First-principles data

Q: What does r2SCAN meta-GGA give for the (001) Bi4Sn24Pb2Cu27 surface (C2/m, monoclinic) (slab: large)?
A: The adsorption energy of H by r2SCAN is 0.45 eV.

Q: What does r2SCAN meta-GGA give for CoLiP (P4/nmm, tetragonal)?
A: The shear modulus is 48 GPa and the Young's modulus is 119 GPa.

Task: estimate the r2SCAN meta-GGA result for GaAlB2O6 (P2/c, monoclinic).
Answer: energy of formation -2.65 eV/atom

Task: estimate the HSE06 hybrid DFT result for Cd3Al2F12 (Ia-3d).
Answer: calculated band gap 6.77 eV

Task: estimate the HSE06 hybrid DFT result for Cs2C2O4 (Pbam, orthorhombic).
Answer: calculated least direct gap 4.96 eV and calculated band gap with spin-orbit coupling 4.89 eV

Q: What does the study of a defect in DD-RSH-CAM (with r2SCAN's lattice and size correction) give for P vacancy in KMg4P3 (Cmcm)?
A: The defect's donor level by DD-RSH-CAM, below the conduction-band bottom is 0.50 eV, the defect's acceptor level by DD-RSH-CAM, above the valence-band top is 2.69 eV and the distance of the anion vacancy's deepest level from a band edge, by DD-RSH-CAM is 0.72 eV.

Task: estimate the r2SCAN meta-GGA result for the (01-12) ordered TiSe1.5S0.5 surface (R-3m, rhombohedral).
Answer: work function 5.85 eV

Q: What does HSE06 hybrid DFT give for V2Ga3La3O12 (Ia-3d, cubic)?
A: The calculated band gap is 3.20 eV.

Task: estimate the r2SCAN meta-GGA result for Be2MgF6 (P4_32_12, tetragonal).
Answer: density 2.11 g/cm³, energy above competing phases 74 meV/atom and cohesive energy 5.16 eV/atom

Q: What does r2SCAN+rVV10 give for Ga2Pd19Te30Br6 (P-1, triclinic)?
A: The bulk modulus is 41 GPa.

Task: estimate the r2SCAN meta-GGA result for the (10-10) Ti3S4 surface (P6_3/m, hexagonal) (slab: large).
Answer: adsorption energy of Cl by r2SCAN -3.59 eV, adsorption energy of OH by r2SCAN -3.16 eV and adsorption energy of Cl less that of OH by r2SCAN -0.43 eV

Q: What does a learned potential, on slabs that it relaxed and DFT didn't give for Sc2B2Bi (P-6m2)?
A: The mean surface energy of the equilibrium shape, from slabs that a learned potential relaxed and DFT didn't is 1.29 J/m², the share of the equilibrium shape on its main form of face, from slabs that a learned potential relaxed and DFT didn't is 32 %, the flatness of the equilibrium shape, from slabs that a learned potential relaxed and DFT didn't is 1.41, the elongation of the equilibrium shape, from slabs that a learned potential relaxed and DFT didn't is 1 and the sphericity of the equilibrium shape, from slabs that a learned potential relaxed and DFT didn't is 0.95.